Ti3Ni2 (P4/mmm) | PET-OMat-S (machine-learned potential) (remark: without LO-TO splitting) | highest-frequency Γ mode without LO–TO splitting 287 cm⁻¹
tetragonal Mg2Ga9Al (No. 123), Zn_Ga (site 1 of 4), site fraction 1/18 | PBEsol | substitutional energy 0.08 eV
orthorhombic TiSi3C4 (No. 38), vanadium dopant on a titanium site, site fraction 1/6 | r²SCAN | total spin moment per cell 1 μB | max. atomic spin moment m_s 0.764 μB
rhombohedral W6Ag (No. 148), (10-10) surface, slab thickness = 3.4 Å | HISS (remark: doubtful: it includes the strain energy of another functional's geometry) | surface energy 3.02 J/m²
WSTe (F-43m), (110) surface, 9.0 Å film | HSE06 | D(E) averaged from about 0.2 eV below to about 0.2 eV above E_F 0.239 states/eV per atom
BaZn (P63/mmc), (11-20) surface, 11.5 Å film | AM05 | computed VBM–CBM gap 0.00 eV
monoclinic Ba2Hf3O8 (No. 12), P_O (site 1 of 3), site fraction 1/16 | HSE06 | unit cell dimension a 12.23 Å | b-axis lattice constant 6.625 Å | cell parameter along the c axis 5.635 Å | avg. dopant–NN distance (3 neighbors) 2.703 Å | change in average atomic volume 3.287 %
In6AlSb7 (P1) | GAM | computed E_gap (HOMO-LUMO) 0.000 eV
monoclinic Hf5Ga2C3 (No. 12), P_C (site 2 of 2), site fraction 1/9 | r2SCAN+SOC | D(E) averaged from about 0.4 eV below to about 0.4 eV above E_F 0.259 states/eV per atom
W2Al3Ge (Amm2) | HSE06 | computed VBM–CBM gap 0.00 eV
tetragonal Ti2Ir6B (No. 123), V_B^0, 36-atom host supercell, chemical potentials taken from the elemental phases | PBEsol | E_form -1.19 eV
tetragonal YAlN2 (No. 123) | HLE16 | hole effective mass (harmonic mean over directions) 0.288 m₀
monoclinic Pt4NiCu5 (No. 12), (110) surface, slab thickness = 10.9 Å | HSE06 | total magnetic moment per atom 0.18 Bohr magnetons per atom
rhombohedral GaAl3As4 (No. 160), Sn_Al (site 4 of 6), site fraction 1/18 | BLYP (remark: doubtful) | total spin moment per cell 0.302 μB | max. atomic spin moment m_s 0.052 μB
TiTaSn4 (I4/mcm), neutral Ta vacancy, 24-atom cell, from the pure elements | HSE06 (remark: doubtful: it includes the strain energy of another functional's geometry) | E_form 1.49 eV
FeCoTe4 (P2/m), sheet, 1 layer | r2SCAN+rVV10 | total magnetic moment per atom 0.35 Bohr magnetons per atom
tetragonal RbLiWO4 (No. 82) | r²SCAN (remark: doubtful) | hole effective mass (harmonic mean over directions) 4.598 m₀
Li3Hg2In3SeS7 (P1) | r²SCAN | heat of formation -0.91 eV per atom
trigonal Nb4W2Mo3 (No. 164), (11-20) surface, slab thickness = 6.8 Å | PBEsol | D(E) averaged from about 0.2 eV below to about 0.2 eV above E_F 1.072 states/eV per atom
D019 Ti3Sn, As_Sn, site fraction 1/6 | HSE06 (remark: doubtful: it includes the strain energy of another functional's geometry) | substitutional energy -0.53 eV
orthorhombic BaIrIn2 (No. 63), (110) surface, slab thickness = 12.3 Å | HSE06 | computed VBM–CBM gap 0.00 eV
antifluorite Li2O, Hf_Li, site fraction 1/32 | PBEsol | unit cell dimension a 4.715 Å | avg. dopant–NN distance (4 neighbors) 2.058 Å | change in average atomic volume 9.036 %
tetragonal Y2Sc2Cu4O4Te3Se (No. 107) | MS0 (remark: doubtful: it includes the strain energy of another functional's geometry) | mixing enthalpy with respect to P4mm YScCu2O2Se2 and P4mm YScCu2O2Te2 8.793 meV per atom
YAu4 (C2/m) | r²SCAN | heat of formation -0.63 eV per atom
Sr2MgIn2 (P4/mbm) | PET-OMat-S (machine-learned potential) | heat of formation -0.31 eV per atom
cubic Laves phase Mg2Th, K_Th, site fraction 1/8 | r²SCAN | substitutional energy 1.29 eV
YHBrI (P-3m1), sheet, 3 layers | HSE06+D3 | height difference Δz between the highest and lowest atoms 19.13 Å | mean interlayer d-spacing 7.564 Å
monoclinic Si7C5 (No. 6), V_Si^0 (site 7 of 7), 24 atoms/cell | GFN1-xTB (tight binding) | D(E) averaged from about 0.4 eV below to about 0.4 eV above E_F 0.193 states/eV per atom
hexagonal LaIrSb (No. 189), (10-10) surface, slab thickness = 12.9 Å | r²SCAN | surface energy 0.89 J/m²
tetragonal CuHfP2 (No. 129), Co_Cu, site fraction 1/8 | HSE06 | substitutional energy -0.10 eV
KH2MnPO5 (Pmn21), (100) surface, 5.7 Å film | HSE06 (remark: not the ground state) | electron affinity χ 1.51 eV
tetragonal Ru2NiAl3 (No. 123), (101) surface, slab thickness = 8.4 Å | SG4 (remark: doubtful: it includes the strain energy of another functional's geometry) | surface energy 2.86 J/m²